Within HSE06, a neutral zinc vacancy (V<sub>Zn</sub>) in orthorhombic Mg<sub>3</sub>O<sub>4</sub>Zn in Imm2, No. 44 (32-atom supercell, referenced to the pure elements) (remark: doubtful: it includes the strain energy of another functional's geometry) is found to have a formation enthalpy of 6.78 eV.
A neutral germanium vacancy (V<sub>Ge</sub>) in trigonal AgAl<sub>3</sub>Ge<sub>2</sub>La<sub>3</sub> in P31m, No. 157 (27-atom supercell, referenced to the pure elements) was studied in MACE-MPA-0 (machine-learned potential), where its formation enthalpy equals 1.79 eV.
Within r2SCAN, a neutral antimony vacancy (V<sub>Sb</sub>) (site 1 of 2) in monoclinic As<sub>2</sub>In<sub>5</sub>Sb<sub>3</sub> in C2/m, No. 12 (30-atom supercell, referenced to the pure elements) is found to have a formation enthalpy of 0.00 eV.
Within r2SCAN, a neutral lithium interstitial defect (Li<sub>i</sub>) in monoclinic AgS<sub>2</sub> in P2/c, No. 13 (24-atom supercell, S-rich conditions) is found to have a formation enthalpy of -1.78 eV.